Simulation summary

| formula | functional | remark | result |
|---|---|---|---|
| amorphous Hf63Zr37 oxide | r2SCAN+rVV10 | a learned potential made the glass; this method failed its lab check; its conductivities tend to be low | κAF at 600 K 1.07 W/(m·K) |
| non-crystalline Se0.46Ge0.29S0.25 | r2SCAN+rVV10 | a learned potential made the glass | harmonic phonon specific heat at 500 K 0.369 J/(g K); harmonic phonon specific heat at 600 K 0.373 J/(g K) |
| non-crystalline Te0.7Ge0.15In0.15 | r2SCAN+rVV10 | a learned potential made the glass | harmonic phonon specific heat at 100 K 0.173 J/(g K); harmonic phonon specific heat at 150 K 0.192 J/(g K); harmonic phonon specific heat at 200 K 0.200 J/(g K); harmonic phonon specific heat at 250 K 0.205 J/(g K); harmonic phonon specific heat at 300 K 0.207 J/(g K); harmonic phonon specific heat at 400 K 0.209 J/(g K) |
| non-crystalline Ge0.38Te0.35Si0.27 | r2SCAN+rVV10 | a learned potential made the glass; its conductivities tend to be high | Cahill-Pohl minimum thermal conductivity at 300 K 0.41 W/(m·K); Cahill-Pohl minimum thermal conductivity at high temperature 0.43 W/(m·K); longitudinal acoustic (LA) sound velocity vLA 3.29 km s⁻¹; transverse speed of sound 1.91 km s⁻¹ |
| non-crystalline Se0.48As0.43Sb0.09 | r2SCAN+D3 | a learned potential made the glass | energy of formation -0.027 eV per atom |
| non-crystalline Si0.79B0.21Ox | r2SCAN+rVV10 | a learned potential made the glass; the cells have voids | high-frequency relative permittivity (ε∞) 2.15; static dielectric constant (electronic + ionic) 3.72 |
| amorphous As32Se39Te29 | r2SCAN+rVV10 | a learned potential made the glass | harmonic phonon specific heat at 100 K 0.203 J/(g K); harmonic phonon specific heat at 150 K 0.234 J/(g K); harmonic phonon specific heat at 200 K 0.249 J/(g K); harmonic phonon specific heat at 250 K 0.257 J/(g K); harmonic phonon specific heat at 300 K 0.261 J/(g K); harmonic phonon specific heat at 400 K 0.266 J/(g K) |
| non-crystalline hafnium lanthanum oxynitride (Hf0.7La0.3O1.105N0.497) | r2SCAN+rVV10 | a learned potential made the glass | harmonic phonon specific heat at 500 K 0.307 J/(g K); harmonic phonon specific heat at 600 K 0.316 J/(g K) |